We ran r²SCAN+rVV10 on the reaction Si-O + HCl → Si-Cl + H-O of one molecule with one Si-O bond in organosilicate glass (SiCOH) with 25% of its bridges as Si-CH2-Si (Si32C16O48H32 model) (one site picked for a low-lying TS, d(Si–O) = 1.63 Å, ∠Si–O–Si = 130°, attacked Si bound to 3 O + 1 C, leaving O to 2 Si) (remark: the glass is a bond-switching model) and found that its ZPE correction to the energy of the unreacted molecule next to the bond (relative to the free gas and bare glass) is 0.05 eV.
We ran DFT (r2SCAN) on carbon substituting for silicon in MnP-type nickel monosilicide (remark: not checked against measurements) and found that its minimum principal component of the elastic dipole tensor (positive = expansive) is -8.8 eV, its intermediate eigenvalue of the elastic dipole tensor (positive for lattice expansion) is -8.2 eV and its highest principal component of the elastic dipole tensor, P_max (positive for expansion of the host) is -1.9 eV.
When a substitutional rhenium atom in cubic diamond (carbon) (defect charge of -1) is calculated with DFT (r2SCAN), the Re displacement from the ideal lattice site is 0.01 Å.
We ran rev-vdW-DF2 on Ru(cyclo[CH2CHCHCHCHCH])(C6H6) adsorbed on Ru(0001) and found that its shortest adsorbate-surface Ru-Ru bond length is 2.34 Å, its d_min(C–Ru), adsorbate C to surface Ru is 2.13 Å, its longest carbon-carbon bond length in the adsorbate is 1.53 Å and its largest Ru-C bond length inside the adsorbate is 2.52 Å.
We ran r²SCAN+rVV10 on a short-circuited W(110)/Hf0.5Zr0.5O2(001)/W(110) capacitor with a polar Pca2_1 film (8 cation planes thick, ordered alloy, bcc W strained to fit the film, abrupt single-domain model, polarization counted from cubic fluorite, with 1/2 O removed and 1/2 N added for each outermost cation at its top interface, polarized toward the top interface, planes counted from the interface that the polarization points away from) (remark: not checked against measurements) and found that its average atoms-in-molecules (AIM) charge per cation in cation layer 1 is 2.43 e, its average atoms-in-molecules (AIM) charge per cation in cation layer 2 is 2.67 e, its average atoms-in-molecules (AIM) charge per cation in cation layer 3 is 2.67 e, its average atoms-in-molecules (AIM) charge per cation in cation layer 4 is 2.67 e, its average atoms-in-molecules (AIM) charge per cation in cation layer 5 is 2.67 e and its average atoms-in-molecules (AIM) charge per cation in cation layer 6 is 2.67 e.
We ran rev-vdW-DF2 on r²SCAN+rVV10 geometries on the reaction Si-CH3 + HCl → Si-Cl + CH4 of one molecule with one Si-CH3 bond in amorphous SiC:H dielectric whose H atomic fraction is 42% (represented by Si40C44H60) (at one 1.89 Å bond picked as typical, with the attacked Si bonded to 3 C and 1 Si, and the leaving C to 3 H and 1 Si at angles of 107°, 107° and 119° to the bond) (remark: the same calculation in r2SCAN+rVV10 missed its lab check on reaction energies; the glass is a bond-switching model) and found that its net reaction energy (zero at infinitely separated molecule and glass, byproduct evolved as free gas, exothermic negative) is -1.27 eV.
When an O atom (bonded to 2 In and 1 Ga; 3.76 Å from the defect) at an O vacancy holding one H (charge +1; as H on metal; the missing O was bonded to 2 Ga and 1 Zn; nearest metals Ga at 1.8 Å, Ga at 2.1 Å, Zn at 2.7 Å, In at 3.6 Å and In at 3.9 Å) in low-density amorphous InGaZnO4 (5.24 g/cm³) is calculated with DFT (r2SCAN) (remark: not checked against measurements; a learned potential made the glass; without the cell's charged background, about 0.2 eV higher per unit of positive charge; with the core hole its sign may differ), the O 1s XPS binding energy shift (initial-state approximation) referenced to the mean of all O sites in the defect-free film is -0.02 eV and the ΔE_B(O 1s, initial state) with respect to the same site in the defect-free cell is 0.00 eV.
We ran hybrid DFT (HSE06) on cadmium substituting for silicon in 4H-silicon carbide (h configuration on the Si sublattice, M(q = +1) = 3 μ_B, M(q = 0) = 2 μ_B) (remark: such energies were too low in their lab check) and found that its vertical PL energy, conduction band electron captured by the defect at q = +1 is 2.38 eV, its vertical defect-to-conduction-band transition energy, initial charge 0 is 2.94 eV, its E_em^vert (h⁺ capture, initial q = 0) is 0.20 eV and its vertical absorption energy for exciting a valence band electron to the defect at charge +1 is 0.76 eV.
We ran r²SCAN-D4//PBE0-D3(BJ) on the gas-phase reaction InMe2(iPr) → InMe2 + iPr (remark: not checked against measurements) and found that its bond dissociation enthalpy, ΔH_298 is 192.6 kJ mol⁻¹.
We ran DFT (r2SCAN) on P at the symmetric Σ11 (113)[1-10] tilt GB in face-centered cubic Rh (interstitial site, solute coverage 8.35 atoms/nm²) (remark: the solute changed the boundary's structure) and found that its minimum P-Rh distance is 2.33 Å, its d_min(P-P) is 2.69 Å, its Bader charge of the P solute is 0.16 e and its additional expansion perpendicular to the boundary plane vs. the clean boundary is 0.80 Å.
When the reaction of the silicon oxynitride model cluster Si(OSiH3)2(NH2)-OSiH3 with aqueous F⁻ to break the Si–O bond (1 M etchant, 3 more waters treated explicitly, associative channel, distinct from the lowest-lying path found) is calculated with LC-ωPBE-D3(BJ)/SMD//B3LYP-D4 (remark: this method missed its lab check), the maximum Gibbs energy rise from the reactants or any minimum to a later transition state at 25 °C is 88.8 kJ mol⁻¹.
We ran rev-vdW-DF2 on AlH2(hexafluoroacetylacetonato) on the (111) surface of copper (hfac: hexafluoroacetylacetonate) (remark: a bond is so stretched that an adsorbate may be little more than its pieces) and found that its largest C-F bond length inside the adsorbate is 1.36 Å.
When one Ag atom on free-standing monolayer 1H-WSe2 with a vacancy of one W and three of its Se neighbours (cut from the upper face) is calculated with HSE06+rVV10 on r²SCAN+rVV10 geometries (remark: the same calculation in r2SCAN+rVV10 missed its lab check), the binding energy at the global-minimum site with respect to the free atom, positive if bound is 2.63 eV, the energy at the top of the pass-through barrier, relative to the atom far from the sheet is -2.33 eV, the energy at the most stable site relative to an adatom on the pristine sheet is -2.02 eV and the ΔE_TS for passing through the sheet (ref. adatom on pristine sheet) is -1.72 eV.
When interstitial rhodium in wurtzite gallium nitride [P63mc, No. 186] (total magnetic moment 2 μB for q = +1 and 1 μB for q = 0) is calculated with DFT (r2SCAN) (remark: one vibration describes it poorly; from an extrapolated curve; such values missed their lab check), the S (q = 0, from the q = +1 geometry) is 99.
When gaseous SnOBr2⁻ (doublet, anion of: dibromooxotin) is calculated with ωB97X-D3(BJ), the harmonic frequency 1 of 6 (lowest to highest) is 68 cm^-1, the harmonic frequency 2 of 6 (lowest to highest) is 111 cm^-1, the harmonic frequency 3 of 6 (lowest to highest) is 126 cm^-1, the harmonic frequency 4 of 6 (lowest to highest) is 210 cm^-1, the harmonic frequency 5 of 6 (lowest to highest) is 210 cm^-1 and the harmonic frequency 6 of 6 (lowest to highest) is 631 cm^-1.
When Mo-doped Pd(100) (one substitutional dopant, site 3.9 Å below the surface) is calculated with BEEF-vdW on rescaled rev-vdW-DF2 geometries (remark: the same calculation in rev-vdW-DF2 missed its lab check on pure metals), the substitution energy E_sub (Mo on the Pd site, elemental solid reference states) is -1.07 eV.
We ran RPBE on the Al-terminated θ-CuAl2(110) / 6 atomic planes of rock-salt TiN(001) / Al-terminated θ-CuAl2(110) junction (bottom-to-top order, 5:12:5 commensurate interface supercell (surface cells per layer), max. strain 2.8%, layer-to-layer twist of close-packed rows 16°, then 16°) (remark: the same calculation in r2SCAN missed its lab check; an idealized interface; a lower structure may exist) and found that its work of adhesion between TiN and upper CuAl2 is 0.71 J/m2.
We ran hybrid DFT (HSE06) on As-doped wurtzite AlN (8.33% anion substitution) (unstrained Al48N44As4 supercell) (remark: the same calculation in r2SCAN+rVV10 missed its lab check) and found that its ion-clamped dielectric constant perpendicular to c is 4.60 and its optical dielectric constant along the c-axis is 4.92.
When the etch step (*Ge)2(*SiH)GeH + HCl(g) → (*Ge)2GeHCl + *SiH2 (HCl breaking the Ge-Si dimer bond) on H-terminated Si0.5Ge0.5(100)-(2×1) surface with one H per dimer atom (surface area of 1.22 nm² per cell) is calculated with rev-vdW-DF2//r²SCAN+rVV10 (remark: r2SCAN+rVV10 missed its lab check on barriers; one random arrangement of the alloy), the intrinsic barrier from the adsorbed state is 1.17 eV, the transition-state energy relative to the separated reactants is 1.04 eV, the reverse reaction barrier is 1.72 eV and the max_(i<j) (E_j − E_i) along the reaction path is 1.17 eV.
We ran scalar-relativistic r²SCAN on the Fe + Xe system (two neutral atoms in free space) (lowest-energy state found, classical scattering from the repulsive branch, as a function of c.m. collision energy) (remark: not checked against measurements) and found that its transport cross section at 100 eV is 4.50 Å², its transport cross section at 300 eV is 2.80 Å², its transport cross section at 1000 eV is 1.52 Å² and its transport cross section at 3000 eV is 0.799 Å².
When the reaction O-H* + SiH3(NiPr2) → O-SiH2(NiPr2)* + H2 (SiH3(NiPr2) = (diisopropylamino)silane) on non-crystalline SiO2 with 4.1 surface OH groups per square nanometer (A = 1.45 nm² per cell) is calculated with optB88-vdW//r²SCAN+rVV10 (remark: not checked against measurements; one patch of a glass that a learned potential made; the slab has a lower form), the ΔE, separated reactants → separated products is -1.74 eV and the ΔE, separated reactants → separated products, annealed surface is -1.89 eV.
We ran DD-PBE0 on r²SCAN geometries on an extra Cd atom in organosilicate glass (SiCOH) with two methyl groups to three Si (Fermi level at mid-gap) (remark: not checked against measurements; the glass is a bond-switching model; no lower charge was tried) and found that its thermodynamically stable charge state is 0.00 e.
When the band of the symmetric Ge-H stretch of GeH3 bonded to Si (2 modes per cell) at the reacting site after the step Ge2H6(g) → GeH3* + GeH3* (at the two atoms of one dimer (bare Si and bare Si)) on otherwise H-covered Si(001)-2×1 (2.4 nm² cell) is calculated with DFT (PBEsol) (remark: the product may have lower forms), the intensity-weighted band centre (harmonic) is 2057 cm^-1.
When the V_Sc–S complex in Al3Sc (scandium trialuminide) [Pm-3m, No. 221] (S adjacent to 4 Al and 1 Sc) is calculated with PBEsol on rescaled r²SCAN geometries (remark: not checked against measurements), the ZPE-uncorrected E_bind(S_i–vacancy) with attraction taken as positive is 1.98 eV and the zero-point-corrected vacancy binding energy E_bind of interstitial S (ZPE from r2SCAN, positive when binding is favorable) is 1.98 eV.
We ran transition-state theory with Eckart tunneling on PBE0-D3(BJ)//ωB97X-D3(BJ) on the bimolecular gas-phase addition step BCl3 + MoO2F2 → MoO(BCl2O)ClF2 (remark: not checked against measurements; a lower saddle may exist; may be far slower at low pressure) and found that its decadic logarithm of the reaction rate constant in cm³ per molecule per second at 100 °C in the high-pressure limit is -16.7, its decadic logarithm of the reaction rate constant in cm³ per molecule per second at 200 °C in the high-pressure limit is -16.2, its decadic logarithm of the reaction rate constant in cm³ per molecule per second at 300 °C in the high-pressure limit is -15.9 and its decadic logarithm of the reaction rate constant in cm³ per molecule per second at 400 °C in the high-pressure limit is -15.6.
When cerium substituting for lithium in ferroelectric lithium niobate is calculated with DD-RSH-CAM (remark: this charge state isn't settled), the Ce–O nearest-neighbour bond length for charge +1 is 2.25 Å, the off-center distance of the Ce dopant, charge state +1 is 0.57 Å, the Ce–O nearest-neighbour bond length for charge -3 is 2.22 Å and the off-center distance of the Ce dopant, charge state -3 is 0.59 Å.
We ran CCSD(T)//ωB97X-D3(BJ) on the gas-phase reaction CH3CH2OH + cyclo[CH2SiH2CH2SiH2] → CH3CH2OSiH2CH2SiH2CH3 (second reactant: a molecular model of a carbosilane ring of two Si; surface modeled: a low-k organosilicate) (remark: not checked against measurements) and found that its Δ‡H at 298 K (singlet PES, referenced to separated reactants) is 108.1 kJ mol⁻¹.
When the gas-phase dissociative ionization e⁻ + AgCl(CNMe) → AgCl + CNMe⁺ + 2 e⁻ (CNMe: methyl isocyanide) is calculated with r²SCAN-D4//ωB97X-D3(BJ) (remark: not checked against measurements), the thermochemical threshold at 0 K is 12.93 eV.
When interstitial B in wurtzite AlN [P63mc] (charge +3, no free-carrier scattering, 1e20 defects/cm³, averaged over directions) is calculated with r²SCAN + T-matrix and Boltzmann transport (remark: this method missed its lab check on dopants that give free carriers; the defect's scattering is probably a little low), the κ_L at 200 K is 210 W m⁻¹ K⁻¹, the κ_L at 400 K is 105 W m⁻¹ K⁻¹ and the κ_L at 600 K is 74.9 W m⁻¹ K⁻¹.
We ran DFT (r2SCAN) on an O atom (bonded to 1 In and 2 Ga; 2.37 Å from the defect) at an O vacancy (charge +2; the missing O was bonded to 1 In and 3 Ga; nearest metals In at 2.0 Å, Ga at 2.2 Å, Ga at 2.4 Å, Ga at 2.8 Å and Ga at 3.3 Å) in amorphous oxide of In and Ga in the atomic ratio 1:5 (remark: not checked against measurements; a learned potential made the glass; includes a lasting rearrangement of the glass; without the cell's charged background, about 0.2 eV higher per unit of positive charge; with the core hole its sign may differ) and found that its O 1s XPS binding energy shift (initial-state approximation) referenced to the mean of all O sites in the defect-free film is 0.77 eV and its ΔE_B(O 1s, initial state) with respect to the same site in the defect-free cell is 0.54 eV.
We ran B2GP-PLYP-D3(BJ)//ωB97X-D3(BJ) on gaseous Al(NCO) (name: (isocyanato)aluminium) (remark: not checked against measurements) and found that its vertical ionization energy is 9.23 eV and its adiabatic IE is 9.01 eV.
When the reaction MoHCp(CO)* → MoH(Cp)* + CO* on Mo(110) is calculated with r²SCAN+rVV10//rev-vdW-DF2 (remark: this method puts whole depositions too far uphill), the reaction energy with each species adsorbed separately is 0.66 eV.